monoclinic C16H10ClN3O2Zn (space group P2_1/m) by r²SCAN+rVV10 -> E(VB) − E(VB−1) 0.13 eV
rhombohedral Ba1 C2 K2 O6 (space group R-3m) by r2SCAN -> computed E_g (direct) 3.83 eV
tetragonal Ge1 Hf3 (space group P4_2/n) by r2SCAN -> volume per atom 20.2 A^3/atom
triclinic Ag1 F12 V2 (space group P-1) by r²SCAN+rVV10 -> electron effective mass m* 41.00 m0